Calculated properties

r2SCAN+rVV10 gives a neutral O vacancy in InNbTeO5(TeO3) [Pca21] (O-rich) a ΔE_f of 3.35 eV.

DFT (r2SCAN) gives the (110) surface of ZnMn2Te4 [Fd-3m] a surface energy of 0.40 J/m².

hybrid DFT (HSE06) gives Y3CuSiSe7 [P63] a calculated VBM–CBM gap of 2.38 eV.

r2SCAN+D4 gives tungsten dioxydifluoride [Pmc2₁] a ρ of 4.36 g/cc and an energy above the convex hull of competing phases of 46 meV atom⁻¹.

r2SCAN+rVV10 gives Bi₄Te₅S [Cm] an elongation of the Wulff polyhedron of 1.02.

HSE06, as a correction to r2SCAN+rVV10 gives the (1110) surface of CdBe₄Te₅ [I4̄m2] a HSE06 ionization potential of 5.32 eV and an E_vac − E_C (HSE06) of 2.99 eV.

DFT (r2SCAN) predicts that CrZrNbTe₄ [Cm] has an E_f of -0.62 eV per atom.

hybrid DFT (HSE06) predicts that BiCdO₂Br [I4mm] has a calculated minimum direct band gap of 2.91 eV.